DFT results

We ran MACE-MPA-0 (machine-learned potential) on an O_N center (site 3 of 4) in monoclinic Mg2GeSiN4 (Pc, no. 7) (1 out of 16) and found that its substitution energy is -2.4 eV. We ran r2SCAN on a Ru_Co center (site 2 of 2) in orthorhombic Co3NiSi8 (Cmmm, no. 65) (1 out of 6) and found that its substitution energy is 0.7 eV. When C substituting for O in Hf6O (P-31c) (1 in 6) is calculated with r2SCAN (remark: doubtful), the substitution energy is 3.9 eV. We ran r2SCAN on a Cs_Ba center in double perovskite Ba2NaOsO6 (1 out of 8) (remark: doubtful: it includes the strain energy of another functional's geometry) and found that its substitution energy is 3.5 eV. We ran PBE on an As_S center in rhombohedral ordered SnSe0.5S1.5 (R-3m, no. 166) (1 out of 12) and found that its substitution energy is 1.6 eV. When a vanadium atom occupying a Mo lattice site in tetragonal ordered W0.5Mo0.5O3 (P4cc, no. 103) (1 out of 4) is calculated with r2SCAN (remark: doubtful: it includes the strain energy of another functional's geometry), the substitution energy is 1.0 eV. When a Zr_Y center in trigonal lanthanum yttrium oxide (P3m1, no. 156) (1 out of 6) is calculated with PET-OMat-S (machine-learned potential), the substitution energy is 1.4 eV. We ran PBE on a P_N center (next to 3 Nb and 3 Ta) in hexagonal Ta2NbN3 (P-6m2, no. 187) (1 out of 12) and found that its substitution energy is 2.7 eV. When Ag substituting for Cu (site 2 of 2) in MgCuO2 (P21/m) (1 in 8) is calculated with SevenNet-0 (machine-learned potential), the substitution energy is 1.0 eV. We ran r2SCAN+SOC on Bi substituting for Se in Cu4OSe (P-43m) (1 in 4) and found that its substitution energy is 2.9 eV. When an As_C center (next to 3 Si and 1 Ta) in trigonal TaSiC2 (P3m1, no. 156) (1 out of 18) is calculated with MACE-MPA-0 (machine-learned potential), the substitution energy is -0.2 eV. We ran PET-OMAD-S (machine-learned potential) on a P_Sb center (site 2 of 5) in monoclinic AlB4Sb5 (Cm, no. 8) (1 out of 15) and found that its substitution energy is -0.8 eV. When a vanadium atom occupying a Ti lattice site (site 1 of 2) in trigonal LiTi3S6 (P-3m1, no. 164) (1 out of 12) is calculated with r2SCAN (remark: doubtful: it includes the strain energy of another functional's geometry), the substitution energy is 1.1 eV. When a Hg_In center in hexagonal In2MnFeO6 (P-6m2, no. 187) (1 out of 6) is calculated with PBE (remark: not the ground state), the substitution energy is 3.2 eV. When a Pt_Cu center in cubic LiBeIrCu (F-43m, no. 216) (1 out of 8) is calculated with RPBE (remark: doubtful: it includes the strain energy of another functional's geometry), the substitution energy is -0.9 eV. We ran PBE on Cd substituting for In (site 2 of 3) in In3Al2AsSb4 (Cm) (1 in 9) (remark: doubtful) and found that its substitution energy is 0.4 eV. When a Bi_Sn center in tetragonal cobalt distannide (I4/mcm, no. 140) (1 out of 16) is calculated with MACE-MPA-0 (machine-learned potential), the substitution energy is 0.6 eV. When an As_C center (site 4 of 6) in trigonal WSi2C3 (P3m1, no. 156) (1 out of 24) is calculated with PBE, the substitution energy is 2.9 eV. When a Re_Ta center in trigonal W2Ta (P-3m1, no. 164) (1 out of 9) is calculated with PET-MAD-S 1.6 (machine-learned potential), the substitution energy is -0.1 eV. When Bi substituting for S (site 1 of 5) in Nb2W2S5Se3 (P3m1) (1 in 15) is calculated with PET-MAD-S 1.6 (machine-learned potential) (remark: doubtful: it includes the strain energy of another functional's geometry), the substitution energy is 2.2 eV. We ran PBEsol on Se substituting for S in pyrite-type CdS2 (Pa-3) (1 in 16) and found that its substitution energy is 0.2 eV. When a Sn_Bi center (site 1 of 2) in rhombohedral Bi2FeAlO6 (R3, no. 146) (1 out of 8) is calculated with PBEsol (remark: not the ground state), the substitution energy is 0.0 eV. When a Ni_Li center in tetragonal Li2FeCoP2 (P-4m2, no. 115) (1 out of 8) is calculated with SevenNet-l3i5 (machine-learned potential), the substitution energy is 0.7 eV. We ran PBE+D3(BJ) on a Sb_Sn center in trigonal ZrSnSe3Te (P3m1, no. 156) (1 out of 4) and found that its substitution energy is 0.7 eV. When Br substituting for S (site 5 of 5) in Zn6S5Se (P3m1) (1 in 20) is calculated with r2SCAN, the substitution energy is 2.3 eV. When a vanadium atom occupying a Mo lattice site in hexagonal ordered W0.5Mo0.5Se2 (P-6m2, no. 187) (biaxial ε∥ = -1.6% on (0001), doping level 1/4) is calculated with PET-OMat-S (machine-learned potential) (remark: doubtful: it includes the strain energy of another functional's geometry), the substitution energy is -0.1 eV. When a S_Sb center (site 2 of 2) in trigonal Ga3AsSb2 (P3m1, no. 156) (1 out of 8) is calculated with WC (remark: doubtful: it includes the strain energy of another functional's geometry), the substitution energy is -0.4 eV. When an In_Sn center (4-fold site) in trigonal SnCSi (P3m1, no. 156) (1 out of 8) is calculated with LDA (remark: doubtful: it includes the strain energy of another functional's geometry), the substitution energy is 0.1 eV. We ran SevenNet-0 (machine-learned potential) on a B_Ge center in germanium (1 out of 54) and found that its substitution energy is 1.0 eV. When Ga substituting for Ta (site 2 of 2) in TaC (P63mc) (1 in 16) is calculated with PET-MAD-S 1.6 (machine-learned potential), the substitution energy is 1.8 eV. When a Ge_As center in trigonal Al3P2As (P3m1, no. 156) (1 out of 4) is calculated with PBEsol (remark: doubtful: it includes the strain energy of another functional's geometry), the substitution energy is 1.7 eV. When a Si_P center in rhombohedral Al2NP (R3m, no. 160) (1 out of 7) is calculated with PBE (remark: doubtful: it includes the strain energy of another functional's geometry), the substitution energy is 2.4 eV.